First-principles data

compound	symmetry	theory	result
RbKNaTlF₆	P2₁	r²SCAN	stabilization energy due to electron self-trapping 1.63 eV; depth of the electron polaron state below the conduction band minimum 3.65 eV; small electron polaron binding energy on a metal or metalloid site 1.63 eV
Sr2LaSc4Sb4S3	I4/mmm	r²SCAN	volumetric mass density 4.91 g cm⁻³; energy above the lowest-energy combination of other phases 62 meV/atom; atomisation energy per atom 4.70 eV/atom; density of states at the Fermi energy 0.16 per eV per atom
Ba₃GeO₅	I4/mcm	HSE06	V/N 17.3 A^3/atom
LaPb₆Bi	Fm3̄m	r²SCAN	rigidity modulus 12 GPa; Young's modulus E 32 GPa